Calculated properties

According to PBEsol, monoclinic ordered W₀.₂Mo₀.₈ (space group C2/m) has an average volume per atom of 15.4 Å³/atom.